DFT results

Crystal; Space group; Case; Theory; Remark; Result
reaction Ti(N(CH3)2)3(Cp)* + H* → Ti(N(CH3)2)3* + CpH* on Al-terminated γ-TiAl(110); -; -; harmonic transition-state theory on r²SCAN+rVV10//rev-vdW-DF2; "the same calculation in rev-vdW-DF2 missed its lab check on barriers; the energy of spin polarization is rev-vdW-DF2's; the program warned about an electronic state; only an estimate, as no saddle converged; the slab's lower magnetic state isn't used"; "log10 of the forward rate constant in s⁻¹ (200 °C, per site at unit coverages) -6.0; log10 of the forward rate constant in s⁻¹ (300 °C, per site at unit coverages) -2.6; log10 of the forward rate constant in s⁻¹ (400 °C, per site at unit coverages) -0.2; log10 of the backward rate constant in s⁻¹ (300 °C, per site at unit coverages) -5.5"
gas-phase negative ion formation via e⁻ + FSO3H → SO2(OH) + F⁻; -; parent molecule: fluorosulfonic acid; ωB97M-V//ωB97X-D3(BJ); not checked against measurements; thermochemical threshold energy at 0 K 1.24 eV
adsorbed BH2OC(CH3)(CHC(CH3)(O)) on Ru(0001); -; -; rev-vdW-DF2; -; "longest O-C bond length within the adsorbate 1.51 Å; longest C-C bond length within the adsorbate 1.51 Å"
the reaction MoBr* → Mo* + Br* on Mo(321); -; -; harmonic transition-state theory on RPBE//rev-vdW-DF2; no saddle, as the path falls straight to the products; "log10 of the forward rate constant in s⁻¹ (200 °C) 11.2; log10 of the forward rate constant in s⁻¹ (300 °C) 11.4; log10 of the forward rate constant in s⁻¹ (400 °C) 11.6; log10 of the backward rate constant in s⁻¹ (300 °C, per site at unit coverages) 10.8"
amorphous In-Ga-Zn-O (In:Ga:Zn = 1:1:2); -; "O atom (bonded to 2 In and 2 Zn; 3.18 Å from the defect) at interstitial H (charge +1; as a hydroxyl; nearest metals Zn at 2.2 Å, Zn at 2.4 Å, Zn at 2.5 Å, Ga at 2.5 Å and In at 2.7 Å)"; DFT-r2SCAN; "not checked against measurements; a learned potential made the glass; without the cell's charged background, about 0.2 eV higher per unit of positive charge; with the core hole its sign may differ"; "initial-state O 1s binding-energy shift (relative to its element's mean in the defect-free film) 0.27 eV; initial-state O 1s binding-energy shift (relative to the same atom without the defect) 0.14 eV"
Si-N hydrolysis step in acidic wet etching of SiCN (modeled by the Si(NH2)3-N(CH3)2 cluster) with aqueous H3O⁺; -; 3 further explicit waters, etchant at 1 mol/L, associative path; PBE0-D3(BJ)/SMD//B3LYP-D4; "this method missed its lab check; probably overstates the barrier, as another protonated group would leave first; ωB97M-V's Si-N barriers are far below those from measured etch rates"; "Gibbs energy barrier at 25 °C (largest rise from the reactants or any minimum reached first) 34.8 kJ/mol; log10 of the Eyring rate per bond in s⁻¹ (25 °C, 1 mol/L of etchant) 6.7"
dissociation of gaseous Mo(C6H6)(CO)2 into Mo(CO)2 and C6H6; -; -; B2GP-PLYP-D3(BJ)//ωB97X-D3(BJ); "not checked against measurements; a ground state's spin is unsure"; bond dissociation energy at 0 K 3.29 eV
ZnEt2 adsorbed on amorphous InGaZnO4 with 6.9 OH per nm²; -; coverage 0.43 per nm², intact; r²SCAN+rVV10; "one small patch, and a learned potential made the glass; the surface is metastable, as it has a lower form"; "shortest bond from adsorbate Zn to surface O 2.13 Å; largest change in Zn-C bond length on adsorption 0.045 Å"
monoclinic HfO2; P21/c; interstitial Ru, net spin 0 μB at charge 0 and 1 μB at charge -1, in a metastable form at charge -1; DFT-r2SCAN; "one charge is never the lowest (negative U); from an extrapolated curve; such values missed their lab check"; "relaxation energy (charge -1, from the geometry of charge 0) 0.44 eV; Huang Rhys factor (charge -1, from the geometry of charge 0) 17"
the gas-phase abstraction MoBr4 + H → MoBr3 + HBr; -; -; ωB97M-V//ωB97X-D3(BJ); -; "Eckart tunneling factor at the highest transition state (100 °C) 1.8; Eckart tunneling factor at the highest transition state (200 °C) 1.4; Eckart tunneling factor at the highest transition state (300 °C) 1.3; Eckart tunneling factor at the highest transition state (400 °C) 1.2"
bare CoSi2(111), ending in a Si-Co-Si trilayer; -; etch step HCl(g) → Cl (on 1 Si) + H (on 1 Co and 1 Si) (HCl breaking its H-Cl bond), 1.10 nm² cell; r²SCAN+rVV10; not checked against measurements; "adsorption energy before reaction (negative if bound) -0.21 eV; reaction energy (from the separated reactants to the product) -1.69 eV"
reaction between adsorbed H2O and one oxygen adatom forming 2 surface-bound OH species on the (111) face of iridium; -; -; harmonic transition-state theory on optB88-vdW//rev-vdW-DF2; the same calculation in rev-vdW-DF2 missed its lab check on barriers; "log10 of the forward rate constant in s⁻¹ (200 °C, per site at unit coverages) 6.8; log10 of the forward rate constant in s⁻¹ (300 °C, per site at unit coverages) 7.8; log10 of the forward rate constant in s⁻¹ (400 °C, per site at unit coverages) 8.4"
β-Si3N4(0001) with 6.0 NH2 and 6.0 NH per nm²; -; "C atom (in C4H13N2Si; bonded to 3 H and N; one of 4 alike) of the adsorbed product of the step N-H* + SiH(NMe2)3 → N-SiH(NMe2)2* + HNMe2, coverage 0.67 per nm²"; PBEsol ΔSCF on r²SCAN+rVV10 geometries; "not checked against measurements; the product may have lower forms"; core-level C 1s binding-energy shift (relative to C bonded to 3 H and N in gaseous SiH(NMe2)3) -0.90 eV
ionizing collision of an electron with a free GeS molecule yielding Ge + S⁺ + 2e; -; -; r²SCAN-D4//ωB97X-D3(BJ); "not checked against measurements; an atom's spin-orbit lowering may be too small"; thermochemical threshold energy at 0 K 16.07 eV
gas-phase dissociation Hf(CH2SiMe3)Cl3⁺ (rearranged) → HfCl3⁺ + CH2SiMe3; -; -; ωB97M-V//ωB97X-D3(BJ); not checked against measurements; dissociation energy at 0 K 2.37 eV
additional calcium atom in the amorphous Si4O5N2 matrix; -; charge +2, Fermi level at mid-gap, mean over cells' lowest sites; PBEsol on r²SCAN geometries; "not checked against measurements; a learned potential made the glass"; "solution energy (against bulk Ca) -1.58 eV; solution energy (against a free Ca atom) -3.69 eV"